{"compound": "POCl₃ adsorbate on the (101) surface of α-cristobalite SiO₂ with a single silanol coverage of 4.9 per nm²", "system": "coverage 0.61 × 10¹⁴ cm⁻², molecular state", "method": "r2SCAN+rVV10", "remark": "this method missed its lab check", "binding energy to the surface (negative if bound) [eV]": -0.67}